Computed values

Within revPBE, Fe3 Zn4 [C2/m] is found to have a total magnetic moment per atom of 0.93 μB/atom.

Cu1 Fe1 Se1 Te1 [Pmm2] was studied in r²SCAN, where its total magnetic moment per atom equals 0.00 μB/atom.